DFT results

Formula & Symmetry & System & Theory & Result \\
\hline
HfZrN2 & P-1, #2 & neutral N vacancy (next to 2 Hf and 4 Zr), cell size N_atoms = 32 & DFT-PBE & DOS near EF (about ±0.4 eV) 0.337 states/eV per atom \\
Ca2NI & R-3m & (11-20) surface, 5.6 Å film & DFT (LDA) & calculated bandgap energy 0.55 eV \\
Mg4Zn3O7 & C2/m, #12 & O-site Cl (site 4 of 4), substituted fraction x = 1/21 & DFT-r2SCAN & calculated largest eigenvalue gap in the neighborhood of the Fermi level 2.447 eV; calculated E_LUMO − E_HOMO 0.000 eV \\
HfSi2 & C2/c & Ge substituting for Si (next to 4 Hf and 4 Si), 1 in 20 & DFT-PBEsol & energy of substitution 0.19 eV \\
Bi2S3 & R-3m, #166 & two-dimensional structure, 2 layers thick & r2SCAN+D3(BJ) & ionization potential 6.36 eV \\
InSb2Ga6Al3P12 & C2, #5 & - & PET-OMAD-S (machine-learned potential) & arithmetic mean of the Voigt and Reuss shear moduli 27.48 GPa; Hill-averaged Young's modulus 72.04 GPa; Γ-point frequency of the computational cell's topmost phonon branch 469.4 1/cm; ν_VRH 0.311; longitudinal acoustic velocity (polycrystalline average) 5.032 km s⁻¹; polycrystalline shear wave velocity 2.636 km s⁻¹ \\
GaTeCl & Pnnm, #58 & two-dimensional structure, thickness 1 layer & HSE06@PBE & calculated lowest direct bandgap 3.264 eV \\
PtPdGe2 & Pmn2_1, #31 & - & DFT-r2SCAN & DOS near EF (about ±0.2 eV) 0.246 states/eV per atom \\